DFT-r2SCAN predicts that triclinic NaSeO4 in P-1 (on the lattice of NaSO4) has a median optical transition energy of 9.972 eV.
DFT-r2SCAN predicts that InAl5SbAs5 in P3m1 (at 2 GPa) has a median optical transition energy of 4.613 eV.
r2SCAN+rVV10 gives tetragonal Mg2Ge5ZnO8 in P4mm a median optical transition energy of 5.609 eV.
DFT-PBEsol gives tetragonal ordered W0.75Mo0.25O3 in I4mm a median optical transition energy of 4.039 eV.
DFT-HSE06 predicts that tetragonal CdHfF6 in P4/mmm (P4/mmm order with 67% unlike pairs) has a median optical transition energy of 14.36 eV.
DFT-PBEsol predicts that BaGeAs2O8 in C2/m (-0.8% biaxial strain in the (001) plane) has a median optical transition energy of 9.536 eV, a strain energy Es of 1.208 meV per atom and a ⟨σ∥⟩ (tension positive) of -1.440 GPa.
DFT-PBEsol predicts that TlCdF3 fluoroperovskite in Pm-3m has a median optical transition energy of 7.542 eV.
DFT-r2SCAN predicts that rhombohedral AuRhO2 in R-3m (+1.8% shear strain between [1-100] and [0001]) has a median optical transition energy of 3.486 eV, a strain energy Es of 0.395 meV per atom and a shearing stress (τ) of 0.543 GPa.
SCAN+rVV10 gives monoclinic LaAlSe2 in Cm (at 6 GPa) a median optical transition energy of 2.963 eV.
rev-vdW-DF2 predicts that monoclinic GaBr2 in C2/m (at 6 GPa) has a median optical transition energy of 5.971 eV.
DFT-PBEsol gives trigonal Al6NP4As in P3m1 a median optical transition energy of 4.699 eV.
DFT-PBEsol gives LiNbO3-type ZnGeO3 in R3c (-0.8% biaxial strain in the (11-20) plane) a median optical transition energy of 9.010 eV, a strain energy Es of 1.573 meV per atom and a ⟨σ∥⟩ (tension positive) of -3.105 GPa.
DFT-r2SCAN gives chalcopyrite CuAlS2 in I-42d (+2% biaxial strain in the (110) plane) a median optical transition energy of 6.760 eV, a strain energy Es of 7.097 meV per atom and a ⟨σ∥⟩ (tension positive) of 3.159 GPa.
r2SCAN+D4 gives orthorhombic SiS2 in Ibam (-4.5% biaxial strain in the (010) plane) a median optical transition energy of 8.017 eV.
DFT-PBEsol gives orthorhombic Al2Se3 in Pna21 a median optical transition energy of 4.734 eV.
DFT-PBEsol gives rhombohedral Ga2ScB2N5 in R3m (on the lattice of Ga2AlB2N5) a median optical transition energy of 7.988 eV.
SG4 predicts that orthorhombic BaSc4O7 in Pmmn has a median optical transition energy of 7.710 eV.
DFT-PBEsol predicts that orthorhombic GeZrF6 in Cmme has a median optical transition energy of 8.688 eV.
r2SCAN+rVV10 predicts that trigonal H2Ca2O3 in P-3m1 (+0.8% uniaxial strain along [11-20]) has a median optical transition energy of 10.41 eV, a strain energy Es of 0.195 meV per atom and a uniaxial normal stress (compression negative) of 0.947 GPa.
DFT-r2SCAN predicts that orthorhombic Li2CdSiSe4 in Pmn21 has a median optical transition energy of 6.324 eV.
DFT-PBEsol predicts that K2LiRhF6 in Fm-3m has a median optical transition energy of 11.29 eV.
DFT-PBEsol gives orthorhombic LiAg2Cl3 in Fmmm (remark: doubtful: it relaxed to a cell whose proportions differ from the given one's by over 8%) a median optical transition energy of 7.484 eV.
HSE06+BSE gives alpha-TeO2 in P41212 a median optical transition energy of 5.866 eV.
DFT-PBEsol gives monoclinic Al8N2AsP3Sb2 in C2 (on the lattice of Ga8N2AsP3Sb2) a median optical transition energy of 3.971 eV.
DFT-PBEsol gives trigonal PbMg2Cl6 in P-31m a median optical transition energy of 8.491 eV.
mBJ gives tetragonal SrSnO3 (at 6 GPa) a median optical transition energy of 11.17 eV.
HSE06+BSE gives PbBPO5 in P3221 a median optical transition energy of 8.617 eV.
DFT-r2SCAN predicts that zinc-blende BN (+3.6% shear strain between [110] and [001]) has a median optical transition energy of 13.05 eV, a strain energy Es of 11.11 meV per atom and a shearing stress (τ) of 16.76 GPa.
DFT-r2SCAN predicts that orthorhombic K2PdSe2 in Cmc21 has a median optical transition energy of 4.180 eV.
HSE06+BSE gives monoclinic BaTiAs2O8 in C2/m a median optical transition energy of 8.067 eV.
HSE06+BSE predicts that tetragonal BaCdO2 in P4/nmm has a median optical transition energy of 6.310 eV.
TASK gives orthorhombic YScO3 in Pnma a median optical transition energy of 9.925 eV.